Simulation summary

neutral Si–O bond hydrolysis in Si(OH)2F–OSiH3 (SiO2 cluster model) in water, A-type (associative) path, +1 explicit H2O, neat water by r2SCAN-D4/SMD//B3LYP-D4 (remark: this method missed its lab check; in ωB97M-V/SMD it lies below a neighboring minimum, so is no barrier from that side) => Gibbs energy of the third transition state relative to the separated reactants (Si-O breaks, 25 °C) 47.8 kJ/mol
cleavage of Sn-O in Sn(OH)3-OSn(OH)3 by HOOC-COOH in water, Sn(OH)3-OSn(OH)3 being a cluster model of SnO2, pathway with the entering group first bound to the metal, at 1 M etchant with 3 more explicit waters by ωB97M-V/SMD//B3LYP-D4 (remark: this method missed its lab check; no saddle was found, so a constrained structure stands in for it; includes the metal's uptake of water; the metal may hold too few waters; forms with a further bridge, which can be much lower, were left out) => Gibbs energy of the third transition state relative to the separated reactants (Sn-O breaks, 25 °C) -99.6 kJ/mol
the aqueous cleavage of the Si-N bond of SiF3-NHSiH3 (a cluster model of silicon nitride) by OH⁻, 2 further explicit waters, etchant at 1 mol/L, associative path by DLPNO-CCSD(T)/CBS//B3LYP-D4 plus ωB97M-V/SMD solvation (remark: this method missed its lab check; in ωB97M-V/SMD it lies below a neighboring minimum, so is no barrier from that side) => Gibbs energy of the third transition state relative to the separated reactants (Si-N breaks and H transfer, 25 °C) -22.2 kJ/mol
acid hydrolysis of the Si–N bond in the silicon nitride cluster model Si(NH2)2(OH)-NHSiH3 by H3O⁺ in aqueous solution, microsolvated by 6 extra waters, 1 mol/L etchant, associative route by LC-ωPBE-D3(BJ)/SMD//B3LYP-D4 (remark: this method missed its lab check; in ωB97M-V/SMD it lies below a neighboring minimum, so is no barrier from that side) => Gibbs energy of the third transition state relative to the separated reactants (2 H transfers, 25 °C) -24.1 kJ/mol, Gibbs energy of the fourth transition state relative to the separated reactants (2 H transfers, 25 °C) -35.4 kJ/mol
Si-H bond of Si(OSiH3)(SiH3)2-H, a cluster model of silicon's native oxide, cleaved in water by OH⁻ with N(CH3)4⁺, associative mechanism, 3 additional explicit waters, preformed etchant complex at 1 mol/L by LC-ωPBE-D3(BJ)/SMD//B3LYP-D4 (remark: this method missed its lab check; in ωB97M-V/SMD it lies below a neighboring minimum, so is no barrier from that side) => Gibbs energy of the third transition state relative to the separated reactants (H transfer, 25 °C) 20.8 kJ/mol